Calculated properties

We ran transition-state theory on optB88-vdW//r2SCAN+rVV10 on the reaction N-H* + SiCl4 → N-SiCl3* + HCl on NH2/OH/NH-terminated amorphous Si2N2O (1.7, 3.4 and 3.4 groups/nm², respectively) (10 Pa gas pressure, 1.18 nm² cell) (remark: r2SCAN+rVV10 missed its lab check on sticking probabilities; its edge-sharing tetrahedra may be unusually reactive; one patch of a glass that a learned potential made; the adsorbed by-product has given its proton to another atom; the slab has a lower form) and found that its log10 of the net rate per site in s⁻¹ at 150 °C, ignoring competing reactions is -1.5, its log10 of the net rate per site in s⁻¹ at 250 °C, ignoring competing reactions is -1.3, its log10 of the net rate per site in s⁻¹ at 350 °C, ignoring competing reactions is -1.2 and its log10 of the net rate per site in s⁻¹ at 450 °C, ignoring competing reactions is -1.2.
We ran transition-state theory on r2SCAN+rVV10 on the reaction Hf(NMe2)4 → C8H23HfN4* + H* (by C-H scission; Hf(NMe2)4 = tetrakis(dimethylamido)hafnium) at a full inhibitor layer of benzotriazole (bound by benzotriazole → C6H5N3*; 1.9 per nm²) on bare Ru(0001) surface (10 Pa gas pressure, 1.57 nm² cell) (remark: not checked against measurements; assumes that the H is carried off; with estimated vibrations) and found that its log10 of the net rate per site in s⁻¹ at 150 °C, ignoring competing reactions is 1.7, its log10 of the net rate per site in s⁻¹ at 250 °C, ignoring competing reactions is 0.1 and its log10 of the net rate per site in s⁻¹ at 350 °C, ignoring competing reactions is -1.0.
When the reaction BuSH → SBu* + H* (by S-H scission; BuSH = butanethiol) on wurtzite ZnO(0001) surface hydroxylated with 5.6 OH/nm² at bridging sites (10 Pa gas pressure, 1.08 nm² cell) is calculated with transition-state theory on HSE06-D3(BJ)//r2SCAN+rVV10 (remark: r2SCAN+rVV10 missed its lab check on sticking probabilities; includes a rearrangement of the surface; no saddle was found; other bonds change too; the polar slab has an unscreened field; the product can fall back, so it assumes a further step that takes 1 s), the log10 of the net rate per site in s⁻¹ at 150 °C, ignoring competing reactions is 4.4, the log10 of the net rate per site in s⁻¹ at 250 °C, ignoring competing reactions is 4.4, the log10 of the net rate per site in s⁻¹ at 350 °C, ignoring competing reactions is 2.7 and the log10 of the net rate per site in s⁻¹ at 450 °C, ignoring competing reactions is 0.4.
When the reaction O-H* + Ti(NMe2)4 → O-Ti(NMe2)3* + HNMe2 (Ti(NMe2)4 = tetrakis(dimethylamido)titanium) at a full inhibitor layer of acetic acid (bound by AcOH + OH* → C2H3O2* + H2O; 4.1 per nm²), less one molecule per cell, on amorphous TiO2 surface with an OH density of 4.1 nm⁻² (10 Pa gas pressure, 1.46 nm² cell) is calculated with transition-state theory on optB88-vdW//r2SCAN+rVV10 (remark: not checked against measurements; from a constrained structure, not a true saddle; one patch of a glass that a learned potential made; with estimated vibrations), the log10 of the net rate per site in s⁻¹ at 150 °C, ignoring competing reactions is 2.7, the log10 of the net rate per site in s⁻¹ at 250 °C, ignoring competing reactions is 0.7 and the log10 of the net rate per site in s⁻¹ at 350 °C, ignoring competing reactions is -0.5.
When the reaction Mo(CO)6 → Mo(CO)5* + CO at a full inhibitor layer of HCOOH (bound by HCOOH + OH* → CHO2* + H2O; 4.1 per nm²) on amorphous SiO2 with 4.1 OH per nm² (1.45 nm² cell, gas at 10 Pa) is calculated with transition-state theory on r2SCAN+rVV10 (remark: not checked against measurements; an unconfirmed saddle; one patch of a glass that a learned potential made; the separated products may be too high; the slab has a lower form; with estimated vibrations), the log10 of the net rate per site in s⁻¹ at 150 °C, ignoring competing reactions is -11.2, the log10 of the net rate per site in s⁻¹ at 250 °C, ignoring competing reactions is -9.0 and the log10 of the net rate per site in s⁻¹ at 350 °C, ignoring competing reactions is -7.5.
We ran transition-state theory on HSE06-D3(BJ)//r2SCAN+rVV10 on the reaction O-H* + MoF6 → O-MoF5* + HF at a full inhibitor layer of (dimethylamino)trimethylsilane (bound by SiMe3(NMe2) + H* → SiC3H9* + C2H7N; 2.7 per nm²), less one molecule per cell, on amorphous Al2O3 surface with an OH density of 7.2 nm⁻² (10 Pa gas pressure, 1.11 nm² cell) (remark: not checked against measurements; one patch of a glass that a learned potential made; the slab has a lower form; with estimated vibrations) and found that its log10 of the net rate per site in s⁻¹ at 250 °C, ignoring competing reactions is 1.3, its log10 of the net rate per site in s⁻¹ at 400 °C, ignoring competing reactions is 0.8 and its log10 of the net rate per site in s⁻¹ at 550 °C, ignoring competing reactions is 0.6.
We ran transition-state theory on r2SCAN+rVV10 on the reaction RuO4 → RuO4* (in which the surface's Si-N bond parts) at a full inhibitor layer of butyltrihydroxysilane (bound by Si(nBu)(OH)3 + NH2* → SiC4H11O3* + NH3; 3.4 per nm²) on amorphous Si3N4 with 4.3 NH2 and 4.3 NH per nm² (1.16 nm² cell, gas at 10 Pa) (remark: not checked against measurements; a structure isn't fully relaxed; from a constrained structure, not a true saddle; its edge-sharing tetrahedra may be unusually reactive; its electronic state is in doubt; one patch of a glass that a learned potential made; the final products' energy is unknown; the slab has a lower form; with estimated vibrations) and found that its log10 of the net rate per site in s⁻¹ at 150 °C, ignoring competing reactions is -29.9, its log10 of the net rate per site in s⁻¹ at 250 °C, ignoring competing reactions is -23.9 and its log10 of the net rate per site in s⁻¹ at 350 °C, ignoring competing reactions is -19.8.
When the reaction Mo(PhEt)2 → C16H19Mo* + H* (by C-H scission; Mo(PhEt)2 = bis(ethylbenzene)molybdenum) at a full inhibitor layer of acetic acid (bound by AcOH → C2H3O* + O* + ½ H2; 3.9 per nm²), less one molecule per cell, on bare Mo(110) surface (10 Pa gas pressure, 1.54 nm² cell) is calculated with transition-state theory on optB88-vdW//r2SCAN+rVV10 (remark: not checked against measurements; an unconfirmed saddle; assumes that the H is carried off; the adsorbed precursor is ionized, so this holds only at about one per cell; the inhibitors move aside, over an unknown barrier; with estimated vibrations), the log10 of the net rate per site in s⁻¹ at 150 °C, ignoring competing reactions is 4.2, the log10 of the net rate per site in s⁻¹ at 250 °C, ignoring competing reactions is 4.1 and the log10 of the net rate per site in s⁻¹ at 350 °C, ignoring competing reactions is 4.1.
When the reaction Mo(NMe2)4 → Mo(NMe2)3* + NMe2* (Mo(NMe2)4 = tetrakis(dimethylamido)molybdenum) at a full inhibitor layer of bis(dimethylamino)dimethylsilane (bound by SiMe2(NMe2)2 → SiC4H12N* + C2H6N*; 1.3 per nm²) on bare W(110) (1.48 nm² cell, gas at 10 Pa) is calculated with transition-state theory on r2SCAN+rVV10 (remark: not checked against measurements; a product has no bond to the surface, and might desorb; the inhibitors move aside, over an unknown barrier; the product can fall back, so it assumes a further step that takes 1 s; with estimated vibrations), the log10 of the net rate per site in s⁻¹ at 150 °C, ignoring competing reactions is -26.7, the log10 of the net rate per site in s⁻¹ at 250 °C, ignoring competing reactions is -24.3 and the log10 of the net rate per site in s⁻¹ at 350 °C, ignoring competing reactions is -23.2.
When the reaction O-H* + SiMe3(NMe2) → O-SiMe3* + HNMe2 (SiMe3(NMe2) = (dimethylamino)trimethylsilane) on O-terminated TiN(111) with 1 ML O on the sites of the next N layer and H on 1/3 of the O atoms (10 Pa gas pressure, 0.93 nm² cell) is calculated with transition-state theory on r2SCAN+rVV10 (remark: this method missed its lab check on sticking probabilities; a higher saddle may lie on the way), the log10 of the net rate per site in s⁻¹ at 150 °C, ignoring competing reactions is -9.2, the log10 of the net rate per site in s⁻¹ at 250 °C, ignoring competing reactions is -8.1, the log10 of the net rate per site in s⁻¹ at 350 °C, ignoring competing reactions is -7.5 and the log10 of the net rate per site in s⁻¹ at 450 °C, ignoring competing reactions is -7.0.
When the reaction [CH3S]* + Hf(NMe2)4 → NMe2* + [CH3S]Hf(NMe2)3 (Hf(NMe2)4 = tetrakis(dimethylamido)hafnium) at a full inhibitor layer of methanethiol (bound by MeSH + OH* → CH3S* + H2O; 3.3 per nm²) on amorphous HfO2 with 6.7 OH per nm² (1.19 nm² cell, gas at 10 Pa) is calculated with transition-state theory on r2SCAN+rVV10 (remark: not checked against measurements; from a constrained structure, not a true saddle; one patch of a glass that a learned potential made; the products lie above the transition state; the separated products may be too high; with estimated vibrations), the log10 of the net rate per site in s⁻¹ at 150 °C, ignoring competing reactions is -5.6, the log10 of the net rate per site in s⁻¹ at 250 °C, ignoring competing reactions is -6.0 and the log10 of the net rate per site in s⁻¹ at 350 °C, ignoring competing reactions is -6.2.
We ran transition-state theory on optB88-vdW//r2SCAN+rVV10 on the reaction HfCp(NMe2)3 → C11H22HfN3* + H* (by C-H scission; HfCp(NMe2)3 = (cyclopentadienyl)tris(dimethylamido)hafnium) at a full inhibitor layer of butyl(dimethylamino)dimethylsilane (bound by SiMe2(nBu)(NMe2) → SiC8H20N* + ½ H2; 1.3 per nm²) on bare Cu(111) surface (10 Pa gas pressure, 1.48 nm² cell) (remark: not checked against measurements; a product has no bond to the surface, and might desorb; assumes that the H is carried off; with estimated vibrations) and found that its log10 of the net rate per site in s⁻¹ at 150 °C, ignoring competing reactions is -4.0, its log10 of the net rate per site in s⁻¹ at 250 °C, ignoring competing reactions is -3.8 and its log10 of the net rate per site in s⁻¹ at 350 °C, ignoring competing reactions is -3.6.
When the reaction O-[C3H9Si]* + HfCl4 → O-HfCl3* + [C3H9Si]Cl at a full inhibitor layer of (dimethylamino)trimethylsilane (bound by SiMe3(NMe2) + H* → SiC3H9* + C2H7N; 3.0 per nm²) on hydroxylated monoclinic ZrO2(-111), with 4.5 bridging OH per nm² (1.33 nm² cell, gas at 10 Pa) is calculated with transition-state theory on rev-vdW-DF2//r2SCAN+rVV10 (remark: not checked against measurements; from a constrained structure, not a true saddle; the top may be a constrained point on the way into the layer; with estimated vibrations), the log10 of the net rate per site in s⁻¹ at 150 °C, ignoring competing reactions is -9.7, the log10 of the net rate per site in s⁻¹ at 250 °C, ignoring competing reactions is -7.8 and the log10 of the net rate per site in s⁻¹ at 350 °C, ignoring competing reactions is -6.5.
When the reaction O-H* + HfCl4 → O-HfCl3* + HCl at a full inhibitor layer of acetic acid (bound by AcOH + OH* → C2H3O2* + H2O; 4.1 per nm²), less one molecule per cell, on amorphous MoO3 with 4.1 OH per nm² (a model of molybdenum's native oxide) (1.46 nm² cell, gas at 10 Pa) is calculated with transition-state theory on ωB97M-V//r2SCAN+rVV10 (remark: not checked against measurements; a structure isn't fully relaxed; from a constrained structure, not a true saddle; one patch of a glass that a learned potential made; the reference layer relaxed to a lower form; the true top may be higher; with estimated vibrations), the log10 of the net rate per site in s⁻¹ at 150 °C, ignoring competing reactions is 4.2, the log10 of the net rate per site in s⁻¹ at 250 °C, ignoring competing reactions is 4.1 and the log10 of the net rate per site in s⁻¹ at 350 °C, ignoring competing reactions is 4.0.
When the reaction Hf(NMe2)4 → C8H23HfN4* + H* (by C-H scission; Hf(NMe2)4 = tetrakis(dimethylamido)hafnium) at a full inhibitor layer of 3-hexyne (bound by hexyne → C6H9* + ½ H2; 3.4 per nm²) on bare Co(0001) surface (10 Pa gas pressure, 1.47 nm² cell) is calculated with transition-state theory on optB88-vdW//r2SCAN+rVV10 (remark: not checked against measurements; a higher saddle may lie on the way; a product has no bond to the surface, and might desorb; assumes that the H is carried off; with estimated vibrations), the log10 of the net rate per site in s⁻¹ at 150 °C, ignoring competing reactions is -22.1, the log10 of the net rate per site in s⁻¹ at 250 °C, ignoring competing reactions is -18.9 and the log10 of the net rate per site in s⁻¹ at 350 °C, ignoring competing reactions is -16.7.
When the reaction SiMe3(NMe2) → C5H14NSi* + H* (by C-H scission; SiMe3(NMe2) = (dimethylamino)trimethylsilane) on bare TiC(100) (1.21 nm² cell, gas at 10 Pa) is calculated with transition-state theory on rev-vdW-DF2//r2SCAN+rVV10 (remark: this method missed its lab check on sticking probabilities; the product can fall back, so it assumes a further step that takes 1 s; with estimated vibrations), the log10 of the net rate per site in s⁻¹ at 150 °C, ignoring competing reactions is -17.1, the log10 of the net rate per site in s⁻¹ at 250 °C, ignoring competing reactions is -16.9, the log10 of the net rate per site in s⁻¹ at 350 °C, ignoring competing reactions is -16.7 and the log10 of the net rate per site in s⁻¹ at 450 °C, ignoring competing reactions is -16.6.